DFT results

Cu7Au2 intermetallic in P-31m, No. 162 by SevenNet-l3i5 (machine-learned potential) -> softest optical mode frequency at q = 0 (negative if unstable) 52.53 1/cm
Mg3Lu4Al intermetallic in P4/mmm, No. 123, +2.4% biaxial strain in the (001) plane by AM05 -> density of states within about 0.2 eV of the Fermi energy 0.869 states/eV per atom
Cd2Zn4SeTe5 in P3m1, No. 156 by Stillinger-Weber (force field) -> softest optical mode frequency at q = 0 (negative if unstable) 28.10 1/cm
Mg3Y3AgCuZn in P-6, No. 174 by mBEEF (remark: doubtful: it includes the strain energy of another functional's geometry) -> heat of formation -0.33 eV atom⁻¹
lead cadmium tin telluride Pb2Cd3SnTe6 in P3m1, No. 156 by MS-PBEl -> reflectance at 589 nm 61.67 %, RI at 589 nm 4.971, extinction coefficient k at 589 nm 4.028, RI at 193 nm 1.412, extinction coefficient k at 193 nm 1.815
NiHg8 intermetallic in I4/mmm, No. 139, on the lattice of NiAu8 by SG4 -> density of states within about 0.2 eV of the Fermi energy 0.374 states/eV per atom
InGa5P2Sb4 in P3m1, No. 156 by MACE-MPA-0 (machine-learned potential) -> average volume per atom 27.8 Å^3/atom
ordered Cs0.5Li1.5S in P-4m2, No. 115 by DFT-HSE06 -> average volume per atom 23.5 Å^3/atom